Computed values

TlI$_7$ (space group P-1) was studied in r²SCAN+rVV10, where its shear modulus G equals 5 GPa and its E equals 12 GPa.
SrAc5Se8 (space group I-4) was studied in r²SCAN+rVV10, where its shear modulus G equals 29 GPa and its E equals 75 GPa.
Within r²SCAN, Cu$_2$MnSnTe$_4$ (space group I-42m) is found to have a shear modulus G of 20 GPa and an E of 52 GPa.
Within r²SCAN, TiTaN (space group P4/nmm) is found to have a shear modulus G of 100 GPa and an E of 264 GPa.
Within r²SCAN, SrCa3Ti4O12 (space group Pm) is found to have a shear modulus G of 90 GPa and an E of 227 GPa.
Within r²SCAN+rVV10, Ca$_2$NCl (space group R-3m) is found to have a shear modulus G of 46 GPa and an E of 112 GPa.
Y$_5$AsSe$_4$ (space group Immm) was studied in r²SCAN+rVV10, where its shear modulus G equals 43 GPa and its E equals 112 GPa.
Within r²SCAN+rVV10, BaSb$_2$ (space group P2$_1$/m) is found to have a shear modulus G of 18 GPa and an E of 45 GPa.
SrSi$_2$O$_5$ (space group P-1) was studied in r²SCAN+rVV10, where its shear modulus G equals 79 GPa and its E equals 199 GPa.
Within r²SCAN, Cu$_5$Al (space group P-62m) is found to have a shear modulus G of 56 GPa and an E of 151 GPa.
Within r²SCAN, Bi$_7$CoAl$_8$(BO$_3$)$_{16}$ (space group C2) is found to have a shear modulus G of 19 GPa and an E of 48 GPa.
Li$_2$GeO$_3$ (space group Cmc2$_1$) was studied in r²SCAN, where its shear modulus G equals 45 GPa and its E equals 112 GPa.
Y$_2$NiSi (space group P2$_1$/m) was studied in r²SCAN, where its shear modulus G equals 43 GPa and its E equals 109 GPa.
Within r²SCAN, CrFeCo4Al2 (space group R-3m) is found to have a shear modulus G of 116 GPa and an E of 293 GPa.
Within r²SCAN, Co$_{13}$Au$_2$ (space group P-1) is found to have a shear modulus G of 69 GPa and an E of 185 GPa.
Within r²SCAN, GdDyC$_4$ (space group Cmmm) is found to have a shear modulus G of 46 GPa and an E of 123 GPa.